{"compound": "zinc beryllium telluride (ZnBe3Te4)", "space_group": "P-43m", "method": "r²SCANh", "net spin moment [Bohr magnetons per atom]": 0.00}
{"compound": "SnSi2N4", "space_group": "Fd-3m", "method": "r2SCAN meta-GGA", "net spin moment [Bohr magnetons per atom]": 0.00}
{"compound": "CsSnCl3", "space_group": "Pnma", "method": "r²SCAN+rVV10", "net spin moment [Bohr magnetons per atom]": 0.00}
{"compound": "Hf2TaO5N", "space_group": "P-1", "method": "HSE06 hybrid DFT", "net spin moment [Bohr magnetons per atom]": 0.00}
{"compound": "yttrium scandium gallium oxide (Y3Sc2Ga3O12)", "space_group": "Ia-3d", "method": "DFT (PBEsol)", "net spin moment [Bohr magnetons per atom]": 0.00}
{"compound": "Se16O31", "space_group": "C2", "method": "r²SCAN+rVV10", "net spin moment [Bohr magnetons per atom]": 0.00}
{"compound": "Ba14PbBi6In6UO42", "space_group": "R-3", "method": "r²SCANh", "net spin moment [Bohr magnetons per atom]": 0.00}
{"compound": "tantalum niobium nitride (TaNb3N4)", "space_group": "P-6m2", "method": "r2SCAN meta-GGA", "net spin moment [Bohr magnetons per atom]": 0.00}
{"compound": "yttrium nickel phosphide (YNiP2)", "space_group": "I-4m2", "method": "r2SCAN meta-GGA", "net spin moment [Bohr magnetons per atom]": 0.00}
{"compound": "Rb2ZnSiH6", "space_group": "P63mc", "method": "r2SCAN meta-GGA", "net spin moment [Bohr magnetons per atom]": 0.00}
{"compound": "intermetallic ScCo2", "space_group": "P6_3/mmc", "method": "r2SCAN meta-GGA", "net spin moment [Bohr magnetons per atom]": 0.81}
{"compound": "Pt2SbAs3", "space_group": "P2_1", "method": "r²SCAN+rVV10", "net spin moment [Bohr magnetons per atom]": 0.00}